Computed values

monoclinic yttrium copper silicide YCu$_3$Si$_2$ [#12] | r2SCAN | bulk elastic modulus 124 GPa
perovskite terbium manganite | r²SCAN+U | bulk elastic modulus 174 GPa; vs expt.: bulk modulus = 188 GPa (orthorhombic, 298 K, Birch-Murnaghan fit, K0' free, high-pressure synchrotron XRD)
tetragonal La$_2$Pd$_5$Ag intermetallic [#139] | r2SCAN | bulk elastic modulus 112 GPa
cubic titanium(IV) pyrophosphate [#205] | r2SCAN | bulk elastic modulus 135 GPa
tetragonal Ba$_2$Ca$_2$BiSbN [#107] | r²SCAN+rVV10 | bulk elastic modulus 41 GPa
Ba2MnAs2 [Ibam] | r²SCAN+rVV10 | bulk elastic modulus 43 GPa
tetragonal CoNiPdPt intermetallic [#119] | r2SCAN | bulk elastic modulus 206 GPa
monoclinic Fe$_2$Pd$_8$Sn intermetallic [#12] | r2SCAN | bulk elastic modulus 170 GPa